DFT results

(110) CoFeNiPt surface in P4mm, no. 99, slab thickness = 7.3 Å by DFT (PBE) → calculated band gap 0.00 eV
HfZrTi2O8 in Pm by SCAN → calculated widest gap near the Fermi level 3.930 eV, calculated gap between filled and empty levels 3.930 eV
Ge2Pb2SSe2Te, 2D form by SevenNet-l3i5 (machine-learned potential) → formation energy -0.25 eV per atom
ordered In0.75Ga0.25P in Amm2, no. 38, Pb_Ga defect, 1-in-4 doping, with -0.75% equibiaxial strain parallel to (001) by DFT-LDA (remark: doubtful: it includes the strain energy of another functional's geometry) → substitution energy 1.53 eV
LiC12 in P6/mmm by r2SCAN meta-GGA → density of states within about 0.4 eV of the Fermi level 0.121 states/eV per atom
Ga2AlBN4 in Pm, neutral B vacancy, 32-atom cell, from the pure elements by LAK (remark: doubtful: it includes the strain energy of another functional's geometry) → formation energy 6.40 eV
(100) Ga2LiNaTe4 surface in I-4, no. 82, slab thickness = 6.8 Å by DFT (PBEsol) → ionization potential 5.13 eV
(010) Ge3Si2Sn surface in Cm, no. 8, hydrogen-terminated film, 8.1 Å thick by DFT (PBE) → ionization potential 4.28 eV
(110) Al2CoRu surface in P4/mmm, no. 123, slab thickness = 4.1 Å by DFT-LDA (remark: doubtful) → work function 4.92 eV
PtS2Se2Sn in Pm, no. 6, 2D form, 3 ML by HSE06 hybrid DFT → calculated band gap 1.22 eV
(11-20) BiLi2NbO6 surface in R-3, no. 148, slab thickness = 5.3 Å by DFT-LDA → ionization potential 6.91 eV
GeHfO8Si2 in P-1, no. 2 by DFT-LDA → volume 9.1 Å³ per atom
(0001) Mn3Sn surface in P6_3/mmc, no. 194, slab thickness = 4.3 Å by DFT (PBE) → work function 4.25 eV
C3Ge2Si7 in Cm, no. 8, V_C^0 defect (site 2 of 3), supercell size: 36 atoms, reference: pure elements by DFT-LDA (remark: doubtful: it includes the strain energy of another functional's geometry) → formation energy 0.22 eV
LiOH, sheet by PBE+D3(BJ) → ionization potential 5.11 eV
C2CdMgSc6 in Fm-3m, no. 225 by vdW-DF-cx → formation energy -0.46 eV per atom
In2AlP2As in P3m1, (11-20) surface, 8.3 Å film by DFT (PBE) → mean distance to the nearest neighbour 2.473 Å, distance between the film's outermost nuclei 6.838 Å, shortest distance between two atoms 2.336 Å
cerussite (CO3Pb) in Pnma, no. 62, (001) facet, slab thickness = 4.3 Å by DFT (PBE) → surface energy 0.22 J/m²
wurtzite SZn by PBE0@PBE → calculated band gap 4.21 eV [lab value: band gap = 3.91 eV (2H, 2 K, gap at Gamma)]
Cu2GeO4 in Fddd, no. 70, Sb_Ge defect, 1 out of 4 by PET-OMat-S (machine-learned potential) → substitution energy 1.18 eV
Mo4S6SeTe, 2D form by HSE06@PBE (remark: doubtful) → electron affinity 3.34 eV
OSn in Pnma, no. 62, 2D form, 4 ML by optB88-vdW → calculated smallest direct gap 2.362 eV [lab value: bulk OSn (P4/nmm): smallest direct gap = 2.5 eV]
ordered Ta0.4Nb0.6N in P-6m2, no. 187, V_N^0 defect (next to 6 Ta), 40-atom supercell by DFT (PBEsol) → density of states within about 0.4 eV of the Fermi level 0.195 states/eV per atom
CaF4Mg in P4/mmm, no. 123 by revPBE (remark: doubtful: the cell and its end members may not have kept one structure) → energy of mixing from CaF2 and MgF2 in the Fm-3m structure 39.41 meV/atom